Calculated properties

a gallium dangling bond back-bonded to three nitrogen atoms near the interface of SiO2 on polar GaN faces (0.7 Å into the GaN from interface 1, the Ga face, (0001), of GaN against SiO2, total charge 0, reaction: Ga-Cl + H2O → Ga-OH + HCl) was studied in HSE06 (remark: one path at one site in one model; not checked against measurements), where its energy of the initial state relative to the neutral passivated site alone and H2O in the gas equals -0.96 eV, its energy of the transition state relative to the neutral passivated site alone and H2O in the gas equals 1.09 eV and its energy of the final state relative to the neutral passivated site alone and H2O in the gas equals 0.74 eV.